Simulation summary

[rMGGAC] AlAsSiS (P3m1), -1% (0001) biaxial strain: conduction-band effective mass = 0.60 m₀